Calculated properties

Within HISS, Ti on Al's site next to interstitial H in wurtzite AlN (P63mc) (net spin 1 μB at charge +1 and 0 μB at charge 0, in a metastable form at charge +1) (remark: one charge is never the lowest (negative U); this method missed its lab check) is found to have a (0/+1) thermodynamic transition level above the valence band edge of 1.60 eV and a (0/+1) thermodynamic transition level below the conduction band edge of 5.02 eV.
Within rev-vdW-DF2, substitutional Nb on the Pt site in freestanding 1T-PtS₂ monolayer (remark: such values missed their lab check) is found to have a (0/+1) thermodynamic transition level above the valence band edge of 0.89 eV, a (0/+1) thermodynamic transition level below the conduction band edge of 0.87 eV and a (+1/0) charge transition level relative to the vacuum level of -5.67 eV.
An Ag_{Si} center in zinc-blende silicon carbide (net spin 2 μB at charge -1 and 1 μB at charge -2) was studied in DFT-HSE06 (remark: the spin is unsure), where its (-2/-1) thermodynamic transition level above the valence band edge equals 2.06 eV and its (-2/-1) thermodynamic transition level below the conduction band edge equals 0.17 eV.
Within DD-RSH-CAM, a F_{Te} center in zinc-blende cadmium telluride (F4̄3m) (remark: spin-orbit coupling matters here, and is left out; this method missed its lab check) is found to have a (-1/+1) thermodynamic transition level above the valence band edge of 1.51 eV and a (-1/+1) thermodynamic transition level below the conduction band edge of 0.45 eV.
An As_{S} center in cubic ordered ZnSe₀.₂₅S₀.₇₅ (P4̄3m) (an ordered alloy) was studied in DD-RSH-CAM (remark: this method missed its lab check), where its (+1/+2) thermodynamic transition level above the valence band edge equals 0.41 eV, its (+1/+2) thermodynamic transition level below the conduction band edge equals 3.29 eV, its (0/+1) thermodynamic transition level above the valence band edge equals 0.84 eV, its (0/+1) thermodynamic transition level below the conduction band edge equals 2.86 eV, its (-1/0) thermodynamic transition level above the valence band edge equals 1.44 eV and its (-1/0) thermodynamic transition level below the conduction band edge equals 2.27 eV.
Within r2SCAN with HSE06 band edges, a Feᵢ center in cubic ordered AlSb₀.₁₂₅As₀.₈₇₅ (F4̄3m) (an ordered alloy) (remark: a lower state may be missing; less sure for a partly filled d or f shell) is found to have a (0/+1) thermodynamic transition level above the valence band edge of 1.24 eV and a (0/+1) thermodynamic transition level below the conduction band edge of 0.41 eV.
Within DFT-r2SCAN, the (Ga_{Si} + Niᵢ) complex in silicon-I (in its lowest form at each charge) is found to have a (-1/0) thermodynamic transition level above the valence band edge of 0.35 eV, a rate of change with pressure of ET − EV for the (0/-1) level of -17 meV/GPa and a pressure coefficient of EC − ε(0/-1) of -1 meV/GPa.
Within DD-RSH-CAM, a Cᵢ center in tetragonal zirconium silicate (I4₁/amd) (remark: a lower state may be missing; this method missed its lab check) is found to have a (+2/+4) thermodynamic transition level above the valence band edge of 3.54 eV, a (+2/+4) thermodynamic transition level below the conduction band edge of 4.46 eV, a (0/+2) thermodynamic transition level above the valence band edge of 4.35 eV, a (0/+2) thermodynamic transition level below the conduction band edge of 3.64 eV, a (-1/0) thermodynamic transition level above the valence band edge of 5.15 eV and a (-1/0) thermodynamic transition level below the conduction band edge of 2.85 eV.
A Zn_{Al} center in corundum (alumina) (net spin 1 μB at charge 0 and 0 μB at charge -1) was studied in HISS (remark: this method missed its lab check), where its (-1/0) thermodynamic transition level above the valence band edge equals 1.46 eV and its (-1/0) thermodynamic transition level below the conduction band edge equals 7.98 eV.
The (Cu_{Zn} + V_{O}) complex in wurtzite zinc oxide (P6₃mc) (net spin 1 μB at charge 0 and 0 μB at charge -1) was studied in DD-r2SCAN (remark: one charge is never the lowest (negative U)), where its (-1/0) thermodynamic transition level above the valence band edge equals 2.44 eV and its (-1/0) thermodynamic transition level below the conduction band edge equals 0.91 eV.
Within DD-r2SCAN, a Sc_{Ti} center in anatase (titanium dioxide) (net spin 1 μB at charge 0 and 0 μB at charge -1) (remark: the same atoms are lower as another defect; the host itself traps this carrier about as well) is found to have a (-1/0) thermodynamic transition level above the valence band edge of 0.99 eV and a (-1/0) thermodynamic transition level below the conduction band edge of 2.98 eV.
Within G₀W₀@r2SCAN + r2SCAN+rVV10 relaxation energies, interstitial Mo in orthorhombic Sb2Se3 (Pnma) (remark: a lower state may be missing; less sure for a partly filled d or f shell; a charge may not be stable; an unsure finite-size correction; not converged with the cell's size; not checked against measurements) is found to have a (+5/+6) thermodynamic transition level above the valence band edge of 0.27 eV.
Within G₀W₀@r2SCAN + r2SCAN relaxation energies, Ce on Al's site in YAG (Y3Al5O12) (Ia-3d) (on the 16a site with 6 O neighbours at a mean 1.92 Å) (remark: less sure for a partly filled d or f shell; the host's gap may be too narrow; not converged with the cell's size; not checked against measurements) is found to have a (0/+1) thermodynamic transition level above the valence band edge of 4.21 eV.
The (Ga_{Hf} + V_{O}) complex in ordered Hf₀.₅Zr₀.₅O₂ (Pc) (on the O site with 2 Hf + 1 Zr neighbours at a mean 2.11 Å, net spin 1 μB at charge -2 and 0 μB at charge -3) was studied in DFT-r2SCAN (remark: it has rearranged away from the named sites; this method missed its lab check), where its (-3/-2) thermodynamic transition level above the valence band edge equals 4.38 eV and its (-3/-2) thermodynamic transition level below the conduction band edge equals 0.09 eV.
The (In_{Ge} + Fᵢ) complex in diamond-cubic germanium (Fd3̄m) (in its lowest form at each charge) was studied in DFT-r2SCAN (remark: the pair may not be bound), where its (-2/0) thermodynamic transition level above the valence band edge equals 0.36 eV, its rate of change with pressure of ET − EV for the (0/-2) level equals -20 meV/GPa and its pressure coefficient of EC − ε(0/-2) equals 67 meV/GPa.
A Mn_{Al} center in luzonite Ga₀.₇₅Al₀.₂₅As (P4̄3m) (an ordered alloy) was studied in DD-RSH-CAM (remark: not converged with the cell's size; less sure for a partly filled d or f shell; this method missed its lab check), where its (-1/0) thermodynamic transition level above the valence band edge equals 0.00 eV and its (-1/0) thermodynamic transition level below the conduction band edge equals 1.89 eV.
Within DD-RSH-CAM, a Ptᵢ center in tetragonal barium titanate (P4mm) (remark: the perfect host is probably unstable at 0 K; a lower state may be missing; spin-orbit coupling matters here, and is left out; less sure for a partly filled d or f shell; this method missed its lab check) is found to have a (+3/+4) thermodynamic transition level above the valence band edge of 0.54 eV, a (+3/+4) thermodynamic transition level below the conduction band edge of 3.78 eV, a (+2/+3) thermodynamic transition level above the valence band edge of 0.96 eV and a (+2/+3) thermodynamic transition level below the conduction band edge of 3.36 eV.
Tc on Si's site in beta-Si3N4 (P63/m) (net spin 2 μB at charge +1 and 1 μB at charge 0) was studied in HISS (remark: this method missed its lab check), where its (0/+1) thermodynamic transition level above the valence band edge equals 1.95 eV and its (0/+1) thermodynamic transition level below the conduction band edge equals 4.67 eV.
The (W_{Hf} + V_{Hf}) complex in monoclinic hafnium oxide (net spin 0 μB at charge 0 and 1 μB at charge -1) was studied in HISS (remark: one charge is never the lowest (negative U); this method missed its lab check), where its (-1/0) thermodynamic transition level above the valence band edge equals 1.92 eV and its (-1/0) thermodynamic transition level below the conduction band edge equals 4.65 eV.
Within DFT-r2SCAN, an extra Mo atom in amorphous Zr2Al2O7 (mean over cells' lowest sites) (remark: not checked against measurements; a learned potential made the glass) is found to have a (+4/+5) thermodynamic transition level above the valence band edge of 1.28 eV.
Within DFT-HSE06, a Mn_{Li} center in ferroelectric lithium niobate (remark: a less sure level; less sure for a partly filled d or f shell; the host's gap is unsure; this method missed its lab check) is found to have a (+2/+3) thermodynamic transition level above the valence band edge of 2.17 eV, a (+2/+3) thermodynamic transition level below the conduction band edge of 2.96 eV, a (+1/+2) thermodynamic transition level above the valence band edge of 2.66 eV, a (+1/+2) thermodynamic transition level below the conduction band edge of 2.47 eV, a (0/+1) thermodynamic transition level above the valence band edge of 4.65 eV and a (0/+1) thermodynamic transition level below the conduction band edge of 0.48 eV.
Within DFT-HSE06, interstitial O in amorphous In-Ga-Zn oxide (In:Ga:Zn = 2:3:1) (at a site where it rests at charge 0 as a peroxide ion, with O bonded to Ga at 1.90 Å, In at 2.16 Å, and O bonded to Ga at 1.94 Å, Zn at 2.18 Å) (remark: a learned potential made the glass; not checked against measurements, and a related check on crystals missed; one site in one model; includes a lasting rearrangement of the glass) is found to have a (-2/0) thermodynamic transition level above the valence band edge of 1.22 eV.
The (Ca_{Ga} + V_{O}) complex in beta-gallium oxide (C2/m) (in its lowest form at each charge) was studied in DFT-r2SCAN (remark: its two charges lie on unlike sites or axes; one charge would lose its carrier to a band; not checked against measurements), where its (+1/+2) thermodynamic transition level above the valence band edge equals -0.27 eV, its rate of change with pressure of ET − EV for the (+2/+1) level equals 25 meV/GPa and its pressure coefficient of EC − ε(+2/+1) equals 20 meV/GPa.
A Siᵢ center in orthorhombic GeAsSe (Pnna) was studied in DD-RSH-CAM (remark: a lower state may be missing; a charge may not be stable; this method missed its lab check), where its (+2/+4) thermodynamic transition level above the valence band edge equals 0.13 eV.